Simulation summary

1. W$_{3}$ZrS$_{4}$Se$_{4}$ (space group P$\bar{6}$m2), -1.2% biaxial strain in the (0001) plane: PBE+D3(BJ) lattice parameter a 3.239 Å, lattice parameter c 25.18 Å, D$_{calc}$ 7.892 g cm⁻³, average nearest-neighbour interatomic distance 2.506 Å, shortest W–X distance (X in the first shell) 2.426 Å, maximum distance from W to its first-shell neighbors 2.528 Å
2. TmCo2Si (space group Pnma, no. 62): GGA-PBE lattice parameter a 6.783 Å, b lattice parameter 6.441 Å, lattice parameter c 5.314 Å
3. Na$_{4}$MgMn$_{3}$F$_{12}$ (space group Cmmm): PBE+U lattice parameter a 8.297 Å, b lattice parameter 16.70 Å, lattice parameter c 4.119 Å
4. Pt$_{3}$Cd$_{3}$Ga$_{2}$ (space group Pmm2), at 16 GPa: GGA-PBEsol lattice parameter a 4.346 Å, b lattice parameter 5.559 Å, lattice parameter c 4.991 Å, D$_{calc}$ 14.62 g cm⁻³, average nearest-neighbour interatomic distance 2.704 Å, maximum distance from Cd to its first-shell neighbors 2.883 Å
5. GaAl$_{5}$N$_{6}$ (space group P31m), +2% biaxial strain in the (11-20) plane: GGA-PBE lattice parameter a 5.509 Å, lattice parameter c 5.163 Å, D$_{calc}$ 3.590 g cm⁻³, average nearest-neighbour interatomic distance 1.915 Å, shortest N–X distance (X in the first shell) 1.902 Å, maximum distance from N to its first-shell neighbors 2.010 Å
6. ZnSn3O4 (space group P4mm): rev-vdW-DF2 lattice parameter a 3.869 Å, lattice parameter c 9.450 Å, D$_{calc}$ 5.700 g cm⁻³, average nearest-neighbour interatomic distance 2.157 Å, shortest O–X distance (X in the first shell) 2.007 Å, maximum distance from O to its first-shell neighbors 2.266 Å
7. Sn9Si7 (space group Cm), +3.6% biaxial strain in the (001) plane: GGA-PBEsol lattice parameter a 8.887 Å, b lattice parameter 8.859 Å, lattice parameter c 11.69 Å, D$_{calc}$ 4.564 g cm⁻³, average nearest-neighbour interatomic distance 2.597 Å, shortest Si–X distance (X in the first shell) 2.439 Å
8. GeBiGaS4 (space group I-4m2): GGA-PBE lattice parameter a 5.470 Å, lattice parameter c 10.50 Å, D$_{calc}$ 5.070 g cm⁻³, average nearest-neighbour interatomic distance 2.580 Å
9. GaAlAsSb (space group R3m), +0.8% biaxial strain in the (0001) plane: GGA-PBE lattice parameter a 4.255 Å, lattice parameter c 20.66 Å, D$_{calc}$ 4.511 g cm⁻³, average nearest-neighbour interatomic distance 2.549 Å, shortest Ga–X distance (X in the first shell) 2.497 Å, maximum distance from Ga to its first-shell neighbors 2.638 Å
10. LAO (LaAlO$_{3}$) (space group Imma): GGA-PBEsol lattice parameter a 5.339 Å, b lattice parameter 7.539 Å, lattice parameter c 5.362 Å, D$_{calc}$ 6.583 g cm⁻³, average nearest-neighbour interatomic distance 2.010 Å, shortest O–X distance (X in the first shell) 1.899 Å [measured: LaAlO3 (perovskite, R-3c): density 6.532 g/cm³ (from unit-cell volume)]
11. V$_{2}$OF$_{5}$ (space group P3$_{2}$): PBE+U lattice parameter a 5.321 Å, lattice parameter c 13.49 Å
12. HfTa3NbC5 (space group Imm2), -0.75% biaxial strain in the (001) plane: GGA-PBE lattice parameter a 3.164 Å, b lattice parameter 4.476 Å, lattice parameter c 16.01 Å, D$_{calc}$ 12.81 g cm⁻³, average nearest-neighbour interatomic distance 2.232 Å, shortest Nb–X distance (X in the first shell) 2.238 Å
13. HfTaTi2Si4 (space group Pmmm): GGA-PBEsol lattice parameter a 3.620 Å, b lattice parameter 4.435 Å, lattice parameter c 7.577 Å, D$_{calc}$ 7.747 g cm⁻³, average nearest-neighbour interatomic distance 2.607 Å, shortest Ta–X distance (X in the first shell) 2.621 Å
14. NaLaZr$_{2}$O$_{6}$ (space group Pmm2), at 3 GPa: GGA-PBE lattice parameter a 4.085 Å, b lattice parameter 8.285 Å, lattice parameter c 4.150 Å, D$_{calc}$ 5.206 g cm⁻³, average nearest-neighbour interatomic distance 2.135 Å, shortest La–X distance (X in the first shell) 2.488 Å
15. YFe$_{3}$ (space group R$\bar{3}$m), -1.6% biaxial strain in the (0001) plane: GGA-PBE lattice parameter a 5.008 Å, lattice parameter c 24.52 Å, D$_{calc}$ 7.197 g cm⁻³, average nearest-neighbour interatomic distance 2.568 Å, shortest Fe–X distance (X in the first shell) 2.445 Å, maximum distance from Fe to its first-shell neighbors 2.544 Å [measured: unstrained YFe3 (PuNi3 type, R-3m): a = 5.133, c = 24.6 Å]
16. Ga5AlN6 (space group R3), -1.6% uniaxial strain along [0001]: GGA-PBE lattice parameter a 5.564 Å, lattice parameter c 15.38 Å, D$_{calc}$ 5.552 g cm⁻³, average nearest-neighbour interatomic distance 1.934 Å, shortest Al–X distance (X in the first shell) 1.903 Å, maximum distance from Al to its first-shell neighbors 1.904 Å